We ran r2SCAN+rVV10 on the reaction O-[C4H12NSi]* + Hf(NO3)4 → O-Hf(NO3)3* + [C4H12NSi]NO3 at a full inhibitor layer of bis(dimethylamino)dimethylsilane (bound by SiMe2(NMe2)2 + H* → SiC4H12N* + C2H7N; 2.1 per nm²), less one molecule per cell, on amorphous SiO2 with 4.1 OH/nm² (1.45 nm² cell) (remark: one patch of a glass that a learned potential made; the reference layer relaxed to a lower form; the slab has a lower form) and found that its Bader atomic charge of the Si atom taking part in the reaction, at the transition state is 3.04 e and its Bader atomic charge of the Hf atom taking part in the reaction, at the transition state is 2.72 e.

We ran r2SCAN+rVV10 on the reaction [C5H7O2]* + Hf(OiPr)4 → OiPr* + [C5H7O2]Hf(OiPr)3 (Hf(OiPr)4 = tetraisopropoxohafnium) at a full inhibitor layer of acetylacetone (enol) (bound by Hacac + NH2* → C5H7O2* + NH3; 3.4 per nm²), less one molecule per cell, on amorphous Si3N4 with surface densities of 4.3 NH2 and 4.3 NH per nm² (1.16 nm² cell) (remark: one patch of a glass that a learned potential made; the slab has a lower form) and found that its Bader atomic charge of the Si atom taking part in the reaction, at the transition state is 3.11 e and its Bader atomic charge of the Hf atom taking part in the reaction, at the transition state is 2.62 e.

When the etch step CH3F(g) → CH3 (on 1 Si) + F (on 1 Si) (CH3F breaking its C-F bond) on bare 4H-SiC(11-20) (1.07 nm² cell) is calculated with r2SCAN+rVV10, the q_TS(Si) of the reacting atom (Bader) is 3.03 e, the q_TS(C) of the reacting atom (Bader) is 0.08 e and the q_TS(F) of the reacting atom (Bader) is -0.79 e.